Simulation summary

the aqueous cleavage of the Si-Br bond of Si(SiH3)3-Br (a cluster model of silicon after a halogen's etch) by HF, 3 further explicit waters, etchant at 1 mol/L, associative path / ωB97M-V/C-PCM//B3LYP-D4 (remark: this method missed its lab check) / G(reactant complex) − G(separated reactants) at 25 °C 32.0 kJ mol⁻¹ / relative Gibbs free energy of TS1 (Si-F bond forming and 2 H transfers, 25 °C, separated reactants set to zero) 40.6 kJ mol⁻¹ / Gibbs energy of the addition intermediate at 25 °C measured from the isolated reactants 6.7 kJ mol⁻¹ / Gibbs energy ΔG of the post-reactive complex relative to the reactants at infinite separation (25 °C) -3.3 kJ mol⁻¹
silicon oxidation by aqueous H2O2 in the cluster approximation (Si-Si bond of Si(SiH3)(OH)F-SiH3), explicit solvation by 3 extra waters, 1 molar etchant, oxidation in more than one elementary step / DLPNO-CCSD(T)/CBS//B3LYP-D4 plus ωB97M-V/SMD solvation (remark: this method missed its lab check) / G(reactant complex) − G(separated reactants) at 25 °C 25.2 kJ mol⁻¹ / Gibbs energy of the addition intermediate at 25 °C measured from the isolated reactants 66.2 kJ mol⁻¹ / TS2 free energy relative to the sum of the isolated reactants (Si-O forms as Si-Si and O-O break with H transfer, T = 25 °C) 90.9 kJ mol⁻¹ / Gibbs energy ΔG of the post-reactive complex relative to the reactants at infinite separation (25 °C) -535.3 kJ mol⁻¹
aqueous cleavage of the Si-N bond of Si(OSi(OH)3)(OH)2-NHSiH3 (a cluster model of nitride with silica on it) by HF with H3O⁺, associative route in 1 M pre-associated etchant with 3 extra explicit solvent waters / LC-ωPBE-D3(BJ)/SMD//B3LYP-D4 (remark: this method missed its lab check) / G(reactant complex) − G(separated reactants) at 25 °C 19.4 kJ mol⁻¹ / ΔG‡(TS1) vs. separated reactants (Si–F formation, 25 °C) 33.5 kJ mol⁻¹ / Gibbs energy of the addition intermediate at 25 °C measured from the isolated reactants -16.3 kJ mol⁻¹ / Gibbs free energy of TS2 (Si–N bond cleavage) relative to the separated reactants at 25 °C 5.8 kJ mol⁻¹ / Gibbs energy ΔG of the post-reactive complex relative to the reactants at infinite separation (25 °C) -63.3 kJ mol⁻¹
aqueous oxidation of the Si-Si bond of SiH2(OH)-SiH2BH3⁻ (a cluster model of boron-doped silicon) by H2O2, explicit solvation by 3 extra waters, 1 molar etchant, oxidation in more than one elementary step / r²SCAN-D4/SMD//B3LYP-D4 (remark: this method missed its lab check) / G(reactant complex) − G(separated reactants) at 25 °C 13.6 kJ mol⁻¹ / relative Gibbs free energy of TS1 (Si-O bond forming and 3 H transfers, 25 °C, separated reactants set to zero) 88.8 kJ mol⁻¹ / Gibbs energy of the addition intermediate at 25 °C measured from the isolated reactants 81.5 kJ mol⁻¹ / ΔG‡ of TS2 measured from the separated reactants at 25 °C (Si–O formation with Si–Si and O–O scission and 3 H transfers) 74.8 kJ mol⁻¹ / Gibbs energy ΔG of the post-reactive complex relative to the reactants at infinite separation (25 °C) -510.6 kJ mol⁻¹
aqueous cleavage of the Sn-O bond of Sn(OH)3-OZn(OH)(H2O)2 (a cluster model of an oxide of In, Ga, Zn or Sn, such as IGZO or ITO) by acid hydrolysis with H3O⁺, 3 more waters included explicitly, 1 mol dm⁻³ etchant, proceeds by hydrolysis / r²SCAN-D4/SMD//B3LYP-D4 (remark: this method missed its lab check; includes the metal's uptake of water; the metal may hold too few waters; forms with a further bridge, which can be much lower, were left out) / G(reactant complex) − G(separated reactants) at 25 °C -118.3 kJ mol⁻¹ / transition-state Gibbs energy with respect to the separated reactants (Sn–O scission, 25 °C) -42.1 kJ mol⁻¹ / Gibbs energy ΔG of the post-reactive complex relative to the reactants at infinite separation (25 °C) -92.4 kJ mol⁻¹
aqueous silicon–silicon bond oxidation in the Si(OH)F2–SiH3 cluster model of Si with peracetic acid as the oxidizer, explicit solvation by 3 extra waters, 1 molar etchant, oxidation in more than one elementary step / ωB97M-V/SMD//B3LYP-D4 (remark: this method missed its lab check) / G(reactant complex) − G(separated reactants) at 25 °C 16.8 kJ mol⁻¹ / ΔG at 25 °C from the separated reactants to the first transition state (Si–O bond formation with hydrogen transfer) 46.2 kJ mol⁻¹ / Gibbs energy of the addition intermediate at 25 °C measured from the isolated reactants 39.0 kJ mol⁻¹ / relative free energy ΔG of transition state 2 (Si–O formation with rupture of Si–Si and O–O) at 25 °C with the separated reactants taken as zero 54.9 kJ mol⁻¹ / Gibbs energy ΔG of the post-reactive complex relative to the reactants at infinite separation (25 °C) -529.5 kJ mol⁻¹
aqueous cleavage of the Si-C bond of Si(OH)3-CH2OH (a cluster model of a low-k film, as made or after a plasma) by OH⁻, plus 3 explicit H2O, etchant conc. 1 M, proceeding associatively / ωB97M-V/C-PCM//B3LYP-D4 (remark: this method missed its lab check) / G(reactant complex) − G(separated reactants) at 25 °C -12.8 kJ mol⁻¹ / ΔG‡(TS1) vs. separated reactants (Si–O formation, 25 °C) 29.9 kJ mol⁻¹ / Gibbs energy of the addition intermediate at 25 °C measured from the isolated reactants 4.1 kJ mol⁻¹ / Gibbs free energy of TS2 (Si–C bond cleavage with H transfer) relative to the separated reactants at 25 °C 92.9 kJ mol⁻¹ / Gibbs energy ΔG of the post-reactive complex relative to the reactants at infinite separation (25 °C) -131.8 kJ mol⁻¹
aqueous-phase scission of the germanium–oxygen bond in Ge(OH)3-OGeH3 (a molecular model for GeO2) by H3PO4, plus 3 explicit H2O, etchant conc. 1 M, proceeding associatively / ωB97M-V/SMD//B3LYP-D4 (remark: this method missed its lab check) / G(reactant complex) − G(separated reactants) at 25 °C 17.3 kJ mol⁻¹ / ΔG‡(TS1) vs. separated reactants (Ge–O formation, 25 °C) 29.1 kJ mol⁻¹ / Gibbs energy change from the separated reactants to the first intermediate (adduct) at 25 °C 22.7 kJ mol⁻¹ / Gibbs free energy of the second transition state (H transfer) relative to the separated reactants at 25 °C 26.9 kJ mol⁻¹ / relative Gibbs energy of the adduct INT2 (25 °C, separated reactants as zero) 26.2 kJ mol⁻¹ / Gibbs energy ΔG of the Ge–O bond-breaking transition state TS3 at 25 °C referenced to infinitely separated reactants 34.2 kJ mol⁻¹